AlCl3 adsorbed on Al/Ni-terminated NiAl(110) precovered with 3.2 CH2CHCH2 per nm², 0.94 nm² cell
functional: rev-vdW-DF2
shortest Al–Ni bond length between adsorbate and surface: 2.38 angstrom
shortest Al_ads–Al_surf distance: 3.10 angstrom
shortest Cl–Ni bond length between adsorbate and surface: 2.56 angstrom
max. Al-Cl bond length (adsorbate): 2.26 angstrom